manganese iron cobalt oxide Mn2FeCoO4 (#82) by HSE06 (remark: not the ground state; doubtful: it includes the strain energy of another functional's geometry) -> ΔHf -1.55 eV/atom
WIr4Ag3 intermetallic (#139) by PBEsol -> ΔHf 0.32 eV/atom
Rb4CsI5 (Immm) by LDA (remark: doubtful: it includes the strain energy of another functional's geometry) -> ΔHf -1.78 eV/atom
FeTa2Ga2 intermetallic (#127) by PET-OMat-S (machine-learned potential) -> ΔHf -0.05 eV/atom
Re3S4Se2 (#156) by r2SCAN+D3(BJ) -> ΔHf -0.29 eV/atom
W6PtNi intermetallic (#123) by MACE-MPA-0 (machine-learned potential) -> ΔHf 0.07 eV/atom
molybdenum niobium aluminum nitride Mo3NbAl2N2 (#156) by rSCAN (remark: doubtful: it includes the strain energy of another functional's geometry) -> ΔHf -0.41 eV/atom
hafnium niobium carbide Hf4NbC5 (#87) by r²SCAN -> ΔHf -1.07 eV/atom
In4SnC2Te (#187) by r²SCAN -> ΔHf 0.59 eV/atom
mercury magnesium sulfide HgMg2S3 (#156) by PET-OMat-S (machine-learned potential) -> ΔHf -0.98 eV/atom
CsRbRuCl4Br2 (#119) by MS-PBEl (remark: doubtful: it includes the strain energy of another functional's geometry) -> ΔHf -1.13 eV/atom
P2S2Se (#166) by RPA@r2SCAN -> ΔHf 0.11 eV/atom